| formula | symmetry | system | functional | result |
|---|---|---|---|---|
| Si1 Ta1 Zr1 (103) surface | Pnma | - | DFT (r2SCAN) | surface energy 2.49 J/m2 |
| Ga(SH)S | Pca21 | (010) surface | r2SCAN+rVV10 | semilocal ionisation energy 6.54 eV; semilocal electron affinity 3.72 eV |